1. intermetallic ZrIrIn (Pnma): r²SCAN EFG Vzz (Ir) 24.6 ×10²¹ V/m², EFG asymmetry parameter η at the Ir site 0.57
2. Y2PtAu (P21/m): r²SCAN EFG Vzz (Pt) -13.5 ×10²¹ V/m², EFG asymmetry parameter η at the Pt site 0.96, EFG Vzz (Au) 16.3 ×10²¹ V/m², EFG asymmetry parameter η at the Au site 0.82, size of the Au NMR quadrupolar coupling CQ 215 MHz, frequency of the uppermost Au NQR line 119 MHz
3. intermetallic AgAuSn4 (I-4m2): r²SCAN EFG Vzz (Ag) -1.88 ×10²¹ V/m², EFG Vzz (Au) -7.37 ×10²¹ V/m², EFG asymmetry parameter η at the Au site 0.00, size of the Au NMR quadrupolar coupling CQ 97.5 MHz, frequency of the uppermost Au NQR line 48.7 MHz
4. CaPtAgGa2 (P4/nmm): r²SCAN EFG Vzz (Pt) -4.26 ×10²¹ V/m², EFG asymmetry parameter η at the Pt site 0.00